DFT results

* cubic La3ScN in Pm-3m: MACE-MPA-0 (machine-learned potential) shear modulus (Hill average) 29.99 GPa, Young's modulus (Hill average) 74.79 GPa, elastic constant C11 79.05 GPa, elastic constant C12 34.39 GPa, elastic constant C44 36.53 GPa
* tetragonal LiGaHf2O6 in P4/mmm: PBE density of states within about 0.2 eV of the Fermi level 0.572 states/eV per atom
* monoclinic MgZn3O4 in Pm, at 8 GPa: PBE volume 11.7 Å³/atom
* VSSe, 2D form: PBE ionization potential 5.72 eV
* TaMoIrCo5 in Amm2, +1% biaxial strain in the (001) plane: PBE magnetic moment 0.24 μB/atom
* cubic BaTiO3 in Pm-3m, started as Pmmm: r²SCAN density 6.077 g/cm³, mean distance to the nearest neighbour 2.163 Å, lattice constant a 3.994 Å, shortest distance from Ti to another atom 1.997 Å [lab value: density = 6.017 g/cm³ (cubic, above 393 K), a = 4.012 Å (cubic perovskite, cubic phase, stable above 393 K)]
* rhombohedral PbMgSeTe in R3m: PBE bulk modulus 45 GPa
* scheelite SrWO4 in I41/a, at 7.5 GPa: PBEsol volume 13.2 Å³/atom
* HfNb2TiC4 in C2/m: MACE-MPA-0 (machine-learned potential) formation energy -0.77 eV/atom
* InGaAl2O6 in R3: PBE lattice constant a 5.053 Å, lattice constant c 13.72 Å, density 5.491 g/cm³, mean distance to the nearest neighbour 1.930 Å
* β-NaS in P63/mmc, +2% biaxial strain in the (0001) plane: PBEsol energy relative to the unstrained cell 3.837 meV/atom, mean in-plane stress, positive in tension 1.371 GPa
* cubic SrMgTi2O6 in Fm-3m: rigid-ion Morse (force field) volume 11.6 Å³/atom
* orthorhombic Hf2ZrNbO8 in Pmm2, (001) in-plane biaxial strain of +0.75%: PBEsol (remark: doubtful) density of states within about 0.4 eV of the Fermi level 0.255 states/eV per atom
* tetragonal NbWC in P4/nmm: LAK density of states within about 0.2 eV of the Fermi level 0.449 states/eV per atom
* WSi3C4 in P3m1: PBEsol lowest optical phonon at the zone centre (negative if imaginary) 49.83 cm⁻¹
* tetragonal Ba2ZrTiO6 in P4/mmm, (110) in-plane biaxial strain of +2%: rigid-ion Morse (force field) volume 14.2 Å³/atom
* tetragonal TiAu2 in I4/mmm: PET-OMat-S (machine-learned potential) formation energy -0.47 eV/atom
* LiCdBi in F-43m: PBEsol volume 26.1 Å³/atom
* trigonal WReS3Te in P3m1: PBE+D3(BJ) density 8.585 g/cm³, mean distance to the nearest neighbour 2.454 Å, lattice constant a 3.294 Å, lattice constant c 12.23 Å, mean distance from the W site to its 6 nearest neighbours 2.567 Å
* trigonal H2NiO2 in P-3m1, at 1 GPa: rSCAN magnetic moment 0.40 μB/atom
* cubic NaLaSn2O6 in Fm-3m, at 2.5 GPa: mBJ (remark: doubtful) hole mass (harmonic mean over directions) 1.427 m_e
* trigonal Al4TeSe2S in P3m1, uniaxial [1-100] strain of +1.6%: PBE+D3(BJ) electron effective mass 0.45 m_e
* trigonal CdZn3S4 in P3m1, uniaxial [1-100] strain of +1.2%: PET-OMat-S (machine-learned potential) volume 21.7 Å³/atom
* monoclinic Ge3Hf3N8 in C2: PBE electron effective mass 0.63 m_e